Calculated properties

Zn substituting for Ga near the Si$_{3}$N$_{4}$/GaN interfaces on both polar faces (3.5 Å into the GaN from interface 1, the Ga face, (0001), of GaN against Si3N4) was studied in TASK (remark: one site in one model; the same calculation in HSE06 missed its lab check), where its 0/-1 trap level above the GaN valence band edge equals 0.02 eV. near-interface V_Ga, fully strained (pseudomorphic) Al$_{0.25}$Ga$_{0.75}$N on GaN(0001) (4.2 Å into the GaN from interface 2, the N face, (000-1), of GaN against Al0.25Ga0.75N, at a site bonded to 4 N) was studied in r2SCAN (remark: one site in one model; a metastable level in HSE06; the defect moves or rebonds away from this site; includes a wider rearrangement of the stack; the same calculation in HSE06 missed its lab check), where its +3/+2 trap level above the GaN valence band edge equals 0.35 eV. an N vacancy decorated with 2 F atoms in the interfacial region of SiO$_{2}$ on GaN(1-100) (0.5 Å into the GaN from interface 1) was studied in HISS (remark: one site in one model; a metastable level in HSE06; its depth differs with its charge; the same calculation in HSE06 missed its lab check), where its 0/-1 trap level above the GaN valence band edge equals 2.82 eV. Within HISS, an O vacancy near the interface of Al2O3 on GaN(0001) (4.8 Å into the amorphous Al2O3 from interface 1, the Ga face, (0001), of GaN against Al2O3) (remark: one site in one model; a metastable level in HSE06; a lower state of another sort isn't counted; a lower structure may be missing; the same calculation in HSE06 missed its lab check) is found to have a +2/+1 trap level above the GaN valence band edge of 3.15 eV. interstitial H in the near-interface region of the Al$_{2}$SiO$_{5}$/GaN(0001) system (2.8 Å into the amorphous Al2SiO5 from interface 2, the N face, (000-1), of GaN against Al2SiO5, bonded to 1 O at charge +1, bonded to 1 Al at charge -1) was studied in r2SCAN (remark: one site in one model; a metastable level in HSE06; the same calculation in HSE06 missed its lab check), where its 0/-1 trap level above the GaN valence band edge equals 0.92 eV.